Computed values

Task: estimate the harmonic transition-state theory on RPBE//rev-vdW-DF2 result for the surface reaction HCOOH(ads) → HCOO(ads) + H(ads) on Cp-covered Ru(0001) (1.9 Cp nm⁻²) (supercell area of 1.59 nm²).
Answer: log10(k1/s⁻¹), forward step, T = 200 °C 12.7, log10(k1/s⁻¹), forward step, T = 300 °C 12.8, log10(k1/s⁻¹), forward step, T = 400 °C 12.9 and log₁₀(k_−1/s⁻¹), reverse step, per site with θ = 1 for each reacting adsorbate, T = 300 °C 3.0

Q: What does harmonic transition-state theory on r²SCAN+rVV10//rev-vdW-DF2 give for the reaction Mo(CH2CHCH2)Cp(CO)2* → Mo(CH2CHCH)Cp(CO)2* + H* on Mo(110) precovered with 4.6 NH per nm² (supercell area of 1.75 nm²) (remark: the same calculation in rev-vdW-DF2 missed its lab check on clean surfaces' barriers; the barrier may be too high, as the path starts above the reactants' lowest state; may be too fast, as any rise to the separated fragments isn't counted)?
A: The log10(k1/s⁻¹), forward step, T = 200 °C is 1.0, the log10(k1/s⁻¹), forward step, T = 300 °C is 3.2, the log10(k1/s⁻¹), forward step, T = 400 °C is 4.7 and the decadic logarithm of the reactive sticking coefficient at 300 °C in the absence of blocking by the layer is 0.0.

Task: estimate the harmonic transition-state theory on optB88-vdW//rev-vdW-DF2 result for the reaction HI* + F* → HF* + I* on Ir(111) precovered with 13.6 F per nm² (1.03 nm² cell) (remark: the same calculation in rev-vdW-DF2 missed its lab check on clean surfaces' barriers; an adsorbed state may be short-lived; the path may rise further; only an estimate, as no saddle converged; may be too fast, as any rise to the separated fragments isn't counted).
Answer: log10 of the forward reaction rate per site in s⁻¹ at unit coverages and 200 °C 13.0, log10 of the forward reaction rate per site in s⁻¹ at unit coverages and 300 °C 13.1 and log10 of the forward reaction rate per site in s⁻¹ at unit coverages and 400 °C 13.1

Task: estimate the harmonic transition-state theory on optB88-vdW//rev-vdW-DF2 result for the surface reaction CH3OH(ads) → CH3O(ads) + H(ads) on Cp-covered Rh(211) (1.7 Cp nm⁻²) (supercell area of 1.78 nm²) (remark: the same calculation in rev-vdW-DF2 missed its lab check on clean surfaces' barriers; the search may have missed a lower arrangement of the layer).
Answer: log10(k1/s⁻¹), forward step, T = 200 °C 8.3, log10(k1/s⁻¹), forward step, T = 300 °C 9.1, log10(k1/s⁻¹), forward step, T = 400 °C 9.7 and log₁₀(k_−1/s⁻¹), reverse step, per site with θ = 1 for each reacting adsorbate, T = 300 °C 3.3

Q: What does harmonic transition-state theory on RPBE//rev-vdW-DF2 give for the reaction Si3H8* → SiH3SiH2* + SiH3* on Si-terminated IrSi(011) (axes b < a < c) precovered with 2.5 CH2CHCH2 per nm² (supercell area of 1.57 nm²) (remark: it may split as it lands; the layer rearranges into a higher form than its reference, and a lower one may exist; the path may rise further; only an estimate, as no saddle converged; further bonds break past the saddle; the reactant is unbound in this method, so this means little)?
A: The log10(k1/s⁻¹), forward step, T = 200 °C is -7.1, the log10(k1/s⁻¹), forward step, T = 300 °C is -3.8 and the log10(k1/s⁻¹), forward step, T = 400 °C is -1.5.

Q: What does harmonic transition-state theory on r²SCAN+rVV10//rev-vdW-DF2 give for the reaction SiCl3I* → SiCl2I* + Cl* on Si-terminated Mo5Si3(110) (remark: the same calculation in rev-vdW-DF2 missed its lab check on barriers; DFT didn't follow the whole path)?
A: The log10(k1/s⁻¹), forward step, T = 200 °C is 9.5, the log10(k1/s⁻¹), forward step, T = 300 °C is 10.1, the log10(k1/s⁻¹), forward step, T = 400 °C is 10.4, the log₁₀(k_−1/s⁻¹), reverse step, per site with θ = 1 for each reacting adsorbate, T = 300 °C is -1.2 and the log10 of the reaction probability per incident gas molecule at 300 °C is -1.2.

Task: estimate the harmonic transition-state theory on RPBE//rev-vdW-DF2 result for the dissociation of adsorbed CHNH into adsorbed CNH and H on the Al/Ru-terminated RuAl(110) surface.
Answer: log10(k1/s⁻¹), forward step, T = 200 °C 9.1, log10(k1/s⁻¹), forward step, T = 300 °C 10.1, log10(k1/s⁻¹), forward step, T = 400 °C 10.8 and log₁₀(k_−1/s⁻¹), reverse step, per site with θ = 1 for each reacting adsorbate, T = 300 °C 6.9

Q: What does harmonic transition-state theory on optB88-vdW//rev-vdW-DF2 give for the reaction Hf(NH3)Br3* → Hf(HBr)(NH2)Br2* on Hf/N-terminated HfN(100) (remark: the same calculation in rev-vdW-DF2 missed its lab check on barriers)?
A: The log10(k1/s⁻¹), forward step, T = 200 °C is -3.4, the log10(k1/s⁻¹), forward step, T = 300 °C is -0.5 and the log10(k1/s⁻¹), forward step, T = 400 °C is 1.5.